Simulation summary

Formula	Symmetry	Case	Functional	Remark	Substitution energy [eV]
SnGe5	P3m1	Ga substituting for Sn, 1 in 4	GGA-PBE	-	-0.20
Ca₃CTe	Pm3̄m, No. 221	Br incorporated on the Te sublattice (Br_Te), 1 in 7	optB88-vdW	doubtful: it includes the strain energy of another functional's geometry	0.68